Q: What does DFT (LDA) give for a 2D sheet of Al2InGaTeSe3?
A: The lattice constant a is 3.836 angstrom, the unit cell dimension b is 6.649 angstrom, the ⟨dNN⟩ is 2.472 angstrom, the distance between the outermost atomic planes is 5.107 angstrom, the minimum first-shell coordination distance d_min of Ga is 2.490 angstrom and the maximum distance from Ga to its first-shell neighbors is 2.634 angstrom.

Q: What does DFT-PBE give for PdIrGeSi [Pm]?
A: The N(E) within ~0.2 eV of EF is 0.199 states/eV per atom.

Task: estimate the MS2 result for TaNSe [P21/c].
Answer: calculated VBM–CBM gap 0.00 eV

Task: estimate the MACE-MPA-0 (machine-learned potential) result for Ga2PC2 [I4/mmm] (remark: doubtful: it relaxed to a cell whose proportions differ from the given one's by over 8%).
Answer: V/N 12.3 Å³/atom

Task: estimate the SevenNet-l3i5 (machine-learned potential) result for Hf2ZrNbO8 [Pmm2] (-0.75% (001) biaxial strain).
Answer: ΔE vs. the undeformed cell 2.129 meV atom⁻¹ and direction-averaged in-plane stress σip (positive for tension) -3.982 GPa

Task: estimate the DFT-PBEsol result for Fe2MnPt3Ni2 [Cmmm].
Answer: heat of formation -0.14 eV atom⁻¹

Task: estimate the PET-OMat-S (machine-learned potential) result for ZrWC2 [P4/mmm].
Answer: second-order elastic constant C44 151.6 GPa, ν_VRH 0.242, longitudinal sound speed in the polycrystalline material 6.822 km s⁻¹, transverse sound velocity vt of the polycrystalline aggregate 3.978 km s⁻¹ and θD^el 580.9 K

Task: estimate the DFT-PBEsol result for a 2D sheet of CrSSe (same cell size and shape as VSSe).
Answer: magnetic moment 0.70 μB/atom

Q: What does DFT-r2SCAN give for Sn3Si3C2Ge4 [Pmm2] (+2% (100) biaxial strain)?
A: The maximum distance from Ge to its first-shell neighbors is 2.602 angstrom and the out-of-plane strain ε⊥ for the (100) orientation is -1.431 %.

Task: estimate the PET-MAD-S 1.6 (machine-learned potential) result for Al2AsBi [P3m1].
Answer: heat of formation -0.22 eV atom⁻¹

Q: What does DFT-PBEsol give for CsCl-type lithium auride (remark: doubtful)?
A: The V/N is 14.3 Å³/atom.

Task: estimate the GFN1-xTB (tight binding) result for In3P2As [P3m1] (+1.5% biaxial strain in the (0001) plane).
Answer: lowest optical-branch frequency at the BZ center (negative for an imaginary mode) 30.85 cm^-1

Q: What does PET-OMat-S (machine-learned potential) give for Ge2Sc2S2Te3 [Cm]?
A: The V/N is 26.5 Å³/atom.

Q: What does PET-OMat-S+D3(BJ) (machine-learned potential) give for γ-In2S3 [P-3m1] (+1% biaxial strain in the (0001) plane)?
A: The ΔE vs. the undeformed cell is 1.899 meV atom⁻¹ and the direction-averaged in-plane stress σip (positive for tension) is 1.353 GPa.

Task: estimate the DFT-r2SCAN result for Cs2Pb2Cl3IBr2 [Pmm2] (+2% (001) biaxial strain).
Answer: orientationally averaged effective hole mass (harmonic average) 0.216 mₑ, ΔE vs. the undeformed cell 4.643 meV atom⁻¹ and direction-averaged in-plane stress σip (positive for tension) 0.888 GPa

Task: estimate the PBE+SOC result for NiSi [Pnma] (on the lattice of PtSi).
Answer: N(E) within ~0.4 eV of EF 0.384 states/eV per atom

Q: What does PBE+D3(BJ) give for MgCdZnO3 [P3m1] (remark: doubtful: it includes the strain energy of another functional's geometry)?
A: The heat of formation is -1.69 eV atom⁻¹.

Task: estimate the MACE-MPA-0 (machine-learned potential) result for HfVO4 [Pmn21] (remark: without LO-TO splitting).
Answer: highest-frequency Γ mode without LO–TO splitting 630 cm^-1

Task: estimate the LDA (VWN) result for PtAgCu3 [R3m] (+3.6% biaxial strain in the (11-20) plane, other dimensions held).
Answer: N(E) within ~0.2 eV of EF 0.354 states/eV per atom

Task: estimate the DFT-PBE result for Zr2N2O [P21/m] (input structure in space group P-1).
Answer: heat of formation -2.03 eV atom⁻¹

Q: What does DFT-PBE give for CrFePtNi [P4mm]?
A: The heat of formation is -0.05 eV atom⁻¹.

Task: estimate the MACE-MPA-0 (machine-learned potential) result for ordered RuGe0.5Si0.5 [P4/mmm] (+1% (110) biaxial strain).
Answer: ΔE vs. the undeformed cell 2.877 meV atom⁻¹ and direction-averaged in-plane stress σip (positive for tension) 3.382 GPa

Q: What does WC give for ordered Si0.5Ge0.5 [Pmna] (-2% (001) biaxial strain)?
A: The calculated VBM–CBM gap is 0.22 eV.
Experiment gives Si0.5Ge0.5 (alloy, amorphous) an optical gap of 1.43 eV (film, hydrogenated a-Si,Ge:H, about 50 at.% Ge, magnetron sputtered, Tauc plot).

Q: What does PET-OMat-S (machine-learned potential) give for cubic bismuth pyrostannate (+1.5% (001) biaxial strain)?
A: The V/N is 14.3 Å³/atom.